Simulation summary

Sn-substituted Pca2₁ Hf₀.₅Zr₀.₅O₂, 6.25% of cation sites, biaxially strained (+2%) (001) film, single Hf₁₅Zr₁₅Sn₂O₆₄ SQS, coherent polarization reversal by exchange of the polar and nonpolar spacer layers / r²SCAN+rVV10 (remark: not checked against measurements; the path passes a structure below both polar states) / ferroelectric switching energy barrier 11.5 meV per formula unit
polar orthorhombic ZrO₂ (space group Pca2_1) with 6.25% of the cations replaced by La and 3.12% by W, unstressed, a single quasi-random Zr₂₉La₂WO₆₄ supercell, uniform P reversal in which polar and spacer layers trade places / r²SCAN+rVV10 (remark: not checked against measurements) / ferroelectric switching energy barrier 28.2 meV per formula unit / energy offset of the reversed-polarization state from the starting state, without dopant migration 2.5 meV per formula unit / spontaneous polarization Ps (half the switched charge along c) 51.4 μC/cm²
wurtzite AlN alloyed with Zn and Sn at 4.17% and 4.17% of the cation sites, respectively, zero stress, single Al₄₄Zn₂Sn₂N₄₈ SQS, homogeneous polarization switching via the nonpolar h-BN-like phase / PBEsol (remark: not checked against measurements) / ferroelectric switching energy barrier 217.8 meV per formula unit / energy offset of the reversed-polarization state from the starting state, without dopant migration 3.3 meV per formula unit / spontaneous polarization Ps (half the switched charge along c) 132.7 μC/cm²
wurtzite GaN alloyed with Be and Hf at 25% and 25% of the cation sites, respectively, zero stress, single Ga₂₄Be₁₂Hf₁₂N₄₈ SQS, homogeneous polarization switching via the nonpolar h-BN-like phase / PBEsol (remark: not checked against measurements) / ferroelectric switching energy barrier 204.2 meV per formula unit / energy offset of the reversed-polarization state from the starting state, without dopant migration 13.9 meV per formula unit / spontaneous polarization Ps (half the switched charge along c) 108.7 μC/cm²
Pca2₁ HfO₂ with 6.25% Y on cation sites and 3.12% H on anion sites, zero pressure, single Hf₃₀Y₂O₆₂H₂ SQS realization, uniform (no nucleation or domain walls) switching via Pbcm with through-plane O displacement past the cations / LDA (remark: not checked against measurements) / ferroelectric switching energy barrier 151.1 meV per formula unit / energy offset of the reversed-polarization state from the starting state, without dopant migration -0.1 meV per formula unit / spontaneous polarization Ps (half the switched charge along c) 66.4 μC/cm²
Ti-substituted Pca2₁ HfO₂, 12.5% of cation sites, biaxially strained (0%) (001) film, single Hf₂₈Ti₄O₆₄ SQS, coherent polarization reversal by exchange of the polar and nonpolar spacer layers / r2SCAN (remark: not checked against measurements) / ferroelectric switching energy barrier 25.7 meV per formula unit / energy offset of the reversed-polarization state from the starting state, without dopant migration -0.7 meV per formula unit / spontaneous polarization Ps (half the switched charge along c) 49.5 μC/cm²
polar orthorhombic HfO₂ (space group Pca2_1) with 3.12% of the cations replaced by Ca and 6.25% by Ta, 0 GPa, one Hf₂₉Ta₂CaO₆₄ quasirandom supercell, lowest of the unconstrained ferroelectric switching paths found, 32 formula units / r2SCAN (remark: not checked against measurements) / ferroelectric switching energy barrier 61.5 meV per formula unit
polar orthorhombic (Pca21) ZrO2, (101) film at +2% biaxial strain, lowest unconstrained path found for polarization reversal in 32 formula units / r²SCAN+rVV10 (remark: not checked against measurements; its saddle is one of uniform reversal) / ferroelectric switching energy barrier 25.9 meV per formula unit
wurtzite Al₀.₇₅Sc₀.₂₅N alloyed with Mg and Zr at 4.17% and 4.17% of the cation sites, respectively, 0 GPa, one Al₃₂Sc₁₂Zr₂Mg₂N₄₈ quasirandom supercell, lowest of the unconstrained ferroelectric switching paths found, 48 formula units / HSE06 on r²SCAN+rVV10 geometries (remark: not checked against measurements) / ferroelectric switching energy barrier 63.8 meV per formula unit
polar orthorhombic (Pca21) HfO2 with Se on 1.56% of the anion sites, stress-free, Hf32O63Se cell, uniform polarization reversal with the polar and spacer layers swapping roles / PBEsol (remark: not checked against measurements) / ferroelectric switching energy barrier 75.7 meV per formula unit / energy offset of the reversed-polarization state from the starting state, without dopant migration 25.5 meV per formula unit / spontaneous polarization Ps (half the switched charge along c) 52.8 μC/cm²
polar orthorhombic Hf₀.₅Zr₀.₅O₂ (space group Pca2_1) with 12.5% of the cations replaced by Sc and 6.25% by Mo, zero stress, single Hf₁₃Zr₁₃Sc₄Mo₂O₆₄ SQS, homogeneous polarization switching via the tetragonal phase / HSE06 on r²SCAN+rVV10 geometries (remark: not checked against measurements) / ferroelectric switching energy barrier 26.2 meV per formula unit
wurtzite AlN alloyed with Be and Ti at 4.17% and 4.17% of the cation sites, respectively, zero stress, single Al₄₄Be₂Ti₂N₄₈ SQS, homogeneous polarization switching via the nonpolar h-BN-like phase / r2SCAN (remark: not checked against measurements) / ferroelectric switching energy barrier 205.0 meV per formula unit / energy offset of the reversed-polarization state from the starting state, without dopant migration 0.0 meV per formula unit / spontaneous polarization Ps (half the switched charge along c) 134.0 μC/cm²